Computed values

SCAN run on monoclinic NbMoGe₂Si₂ (No. 6), (001) in-plane biaxial strain of +1.5% finished: density of electronic states g(E) within roughly 0.4 eV on either side of the Fermi level = 0.336 states/eV per atom
DFT (PBE) run on MgZnCu (Imma), +3.6% uniaxial strain along [100] (remark: doubtful) finished: E_strained − E_unstrained = 7.499 meV atom⁻¹
DFT (PBEsol) run on tetragonal SnWO₅ (No. 107) (remark: doubtful) finished: electron band mass = 1.08 m₀
DFT (PBE) run on CrFeBr₆, isolated sheet (remark: not the ground state) finished: ionization energy = 6.5 eV